DFT results

According to r²SCAN+U, FeAl3O6 in Pna2_1 has a shear modulus μ of 102.6 GPa and a Young's modulus (Y) of 265 GPa.
According to r²SCAN+rVV10, BaZrSe3 in Pm-3m has a magnetic moment of 0.00 μB/atom.
At the r²SCAN+rVV10 level, Ge2W5As2Te10 in P3m1 shows a formation energy per atom of -0.06 eV/atom.
According to r²SCAN, RbFe(CN)3 in R3m has a formation energy per atom of -0.18 eV/atom.